Computed values

CoNiPd2 (space group I4/mmm) / r²SCAN / calculated density 10.54 g/cm3 / E_compound − E_competing phases 79 meV atom⁻¹ / atomization energy per atom 4.34 eV atom⁻¹ / DOS at the Fermi level 1.17 per eV per atom
TcCl4 (space group Cmce) / r2SCAN+rVV10 / calculated density 3.48 g/cm3 / atomization energy per atom 3.36 eV atom⁻¹; vs lab value: TcCl4 (Pbca): density = 3.3 g/cm³
LiMnSbO4 (space group P4/nmm) / r2SCAN+U / calculated density 5.04 g/cm3
cadmium diphosphate (Cd2P2O7) (space group C2/m) / r2SCAN+U / calculated density 4.82 g/cm3; vs lab value: Cd2P2O7 (P-1): density = 4.965 g/cm³ (288 K)
NaGdSiS4 (space group P2_12_12_1) / r²SCAN / calculated density 3.27 g/cm3 / E_compound − E_competing phases 14 meV atom⁻¹ / atomization energy per atom 4.62 eV atom⁻¹
Li2PbSiS4 (space group I-42m) / r2SCAN+rVV10 / calculated density 3.90 g/cm3 / E_compound − E_competing phases -17 meV atom⁻¹ / atomization energy per atom 4.03 eV atom⁻¹
Ba3Sr6Pd (space group P-1) / r²SCAN / calculated density 3.18 g/cm3 / atomization energy per atom 2.26 eV atom⁻¹ / DOS at the Fermi level 0.65 per eV per atom
BaTa2N4 (space group Cmcm) / r²SCAN / calculated density 9.88 g/cm3 / atomization energy per atom 6.47 eV atom⁻¹
Ca2Fe2O5 (space group Ima2) / GGA-PBEsol / calculated density 4.17 g/cm3; vs lab value: Ca2Fe2O5 (Pnma): density = 4.01 g/cm³
Fe2SiO4F (space group C2/m) / r2SCAN+U / calculated density 3.69 g/cm3 / E_compound − E_competing phases 47 meV atom⁻¹
CaPt2Al3 (space group P6/mmm) / GGA-PBE / calculated density 7.77 g/cm3 / E_compound − E_competing phases 72 meV atom⁻¹ / atomization energy per atom 4.74 eV atom⁻¹ / DOS at the Fermi level 0.47 per eV per atom
ScIrAl (space group P-62m) / r²SCAN / calculated density 8.56 g/cm3 / atomization energy per atom 5.92 eV atom⁻¹ / DOS at the Fermi level 0.65 per eV per atom
Mn2Si2O7 (space group C2/m) / r2SCAN+U+rVV10 / calculated density 3.83 g/cm3
Co2SnS4 (space group I-42m) / r²SCAN / calculated density 4.02 g/cm3 / E_compound − E_competing phases 58 meV atom⁻¹ / atomization energy per atom 3.97 eV atom⁻¹
ThCr2Si2-type TlCo2S2 (space group I4/mmm) / r²SCAN / calculated density 6.81 g/cm3 / E_compound − E_competing phases 54 meV atom⁻¹ / atomization energy per atom 3.87 eV atom⁻¹ / DOS at the Fermi level 0.39 per eV per atom
Ba3Au2Zn2Sb4 (space group P-3m1) / r2SCAN+rVV10 / calculated density 7.18 g/cm3 / E_compound − E_competing phases 33 meV atom⁻¹ / atomization energy per atom 3.47 eV atom⁻¹ / DOS at the Fermi level 0.04 per eV per atom
cubic silver tungsten oxide / r²SCAN / calculated density 7.55 g/cm3 / E_compound − E_competing phases 16 meV atom⁻¹ / atomization energy per atom 4.98 eV atom⁻¹; vs lab value: Ag2WO4 (high-temperature, Pnn2): density = 7.88 g/cm³
KSb(AsO4)2 (space group P-3) / r²SCAN / calculated density 3.93 g/cm3 / E_compound − E_competing phases -10 meV atom⁻¹ / atomization energy per atom 4.17 eV atom⁻¹
CsPb6 (space group Fm-3) / GGA-PBE / calculated density 6.13 g/cm3 / E_compound − E_competing phases 63 meV atom⁻¹ / atomization energy per atom 2.66 eV atom⁻¹
EuPt2Al2 (space group P4/nmm) / r²SCAN / calculated density 10.35 g/cm3 / E_compound − E_competing phases 18 meV atom⁻¹ / DOS at the Fermi level 0.65 per eV per atom
Ba4Ni3O9 (space group P-6m2) / r2SCAN+U / calculated density 6.26 g/cm3 / E_compound − E_competing phases 62 meV atom⁻¹
Li2AgF4 (space group C2/c) / r²SCAN / calculated density 4.30 g/cm3 / E_compound − E_competing phases 33 meV atom⁻¹ / atomization energy per atom 3.71 eV atom⁻¹
LiAs5O12 (space group P2_1/m) / r2SCANh / calculated density 4.88 g/cm3 / E_compound − E_competing phases 36 meV atom⁻¹
PbCd2O4 (space group Pbam) / r²SCAN / calculated density 8.77 g/cm3 / E_compound − E_competing phases -13 meV atom⁻¹ / atomization energy per atom 3.48 eV atom⁻¹
ZrS2Cl2 (space group C2/m) / GGA-PBE / calculated density 2.65 g/cm3 / atomization energy per atom 4.46 eV atom⁻¹
Th2B3S2 (space group I4/mmm) / r²SCAN / calculated density 7.73 g/cm3 / atomization energy per atom 6.30 eV atom⁻¹ / DOS at the Fermi level 0.408 per eV per atom
Tm2CO (space group R-3m) / r²SCAN / calculated density 10.59 g/cm3 / E_compound − E_competing phases 8 meV atom⁻¹ / DOS at the Fermi level 0.02 per eV per atom
Na2CdSiO4 (space group I-42m) / r²SCAN / calculated density 3.85 g/cm3 / E_compound − E_competing phases 46 meV atom⁻¹ / atomization energy per atom 4.59 eV atom⁻¹
CsLu2O3(OH) (space group I4mm) / r2SCAN+rVV10 / calculated density 6.62 g/cm3 / E_compound − E_competing phases 163 meV atom⁻¹ / atomization energy per atom 5.80 eV atom⁻¹
CoNi14In7 (space group C2/m) / r²SCAN / calculated density 8.88 g/cm3 / E_compound − E_competing phases 40 meV atom⁻¹ / atomization energy per atom 4.04 eV atom⁻¹ / DOS at the Fermi level 0.60 per eV per atom
Ag5Ni2Sb2O10 (space group C2/m) / r²SCAN / calculated density 6.70 g/cm3 / E_compound − E_competing phases 47 meV atom⁻¹ / atomization energy per atom 3.91 eV atom⁻¹
V3GeC (space group Cmcm) / r²SCAN / calculated density 6.63 g/cm3 / E_compound − E_competing phases -16 meV atom⁻¹ / atomization energy per atom 5.64 eV atom⁻¹ / DOS at the Fermi level 0.55 per eV per atom